Computed values

free-standing (101) slab of polar orthorhombic (Pca21) HfO2 with 8 cation layers, polar axis c, with 1 × (O²⁻ added on the positive face and O²⁻ taken off on the negative face) per 36 Å² cell by r2SCAN on r2SCAN+rVV10 geometries (remark: not checked against measurements) => parent-crystal ΔE vs. bulk monoclinic (P21/c) 61.7 meV per cation, E_vac at the face with positive polarisation charge referenced to E_vac at the face with negative polarisation charge 1.32 eV
a free-standing (112) film of 8 cation layers cut from tetragonal (P42/nmc) ZrO2, indexed on a 3.6 × 3.6 × 5.2 Å cell, with 5 H2O taken up on each face per 37 Å² cell by PBEsol on r2SCAN+rVV10 geometries (remark: not checked against measurements) => parent-crystal ΔE vs. bulk monoclinic (P21/c) 78.7 meV per cation
a free-standing (111) film of 5 cation layers cut from polar orthorhombic (Pca21) Hf0.5Zr0.5O2, polar axis c, Hf and Zr in alternate planes, bare by one-shot HSE06 on r2SCAN+rVV10 orbitals and geometries (remark: not checked against measurements) => parent-crystal ΔE vs. bulk monoclinic (P21/c) 66.1 meV per cation